Simulation summary

Q: What does vdW-DF-cx give for pilsenite (Bi₄Te₃)?
A: The energy of formation is -0.17 eV/atom.

Task: estimate the r2SCAN meta-GGA result for ordered Sr₀.₅Ca₀.₅TiO₃ (Cmcm).
Answer: energy of formation -3.44 eV/atom

Task: estimate the r2SCAN meta-GGA result for orthorhombic MgGeN₂.
Answer: energy of formation -0.73 eV/atom

Q: What does r2SCAN meta-GGA give for HfTi2AlN (Cmcm)?
A: The energy of formation is -1.08 eV/atom.

Q: What does r2SCAN meta-GGA give for Ta₄Nb₄C₃ (P3m1) (treated as non-magnetic)?
A: The energy of formation is -0.41 eV/atom.

Q: What does r2SCAN+D4 give for Zn₈AsP₇Se₈S₁₆ (Cm)?
A: The energy of formation is -0.46 eV/atom.

Q: What does r2SCAN+rVV10 give for Sr₂CuO₂Cl (R3̄m)?
A: The energy of formation is -2.42 eV/atom.

Task: estimate the r2SCAN meta-GGA result for LaCuGe₂ (Cmcm).
Answer: energy of formation -0.68 eV/atom

Task: estimate the r2SCAN meta-GGA result for HfBe₂ (P6/mmm).
Answer: energy of formation -0.20 eV/atom

Q: What does HSE06 hybrid DFT give for ZnInAsSe (R3m)?
A: The energy of formation is -0.56 eV/atom.

Task: estimate the r2SCAN meta-GGA result for Y₂CuSb₄ (P4̄m2).
Answer: energy of formation -0.79 eV/atom

Task: estimate the r2SCAN meta-GGA result for ordered ScSe₀.₇₅S₀.₂₅ (P3̄m1).
Answer: energy of formation -1.92 eV/atom

Q: What does r2SCAN meta-GGA give for Cs3GeSe3 (C2/m)?
A: The energy of formation is -1.19 eV/atom.

Q: What does r2SCAN meta-GGA give for Cu2TiTe3 (C2/m)?
A: The energy of formation is -0.49 eV/atom.

Task: estimate the r2SCAN meta-GGA result for Rh2CrIn (Fm-3m).
Answer: energy of formation -0.32 eV/atom

Q: What does r2SCAN meta-GGA give for CoBe₃ (Fm3̄m)?
A: The energy of formation is -0.14 eV/atom.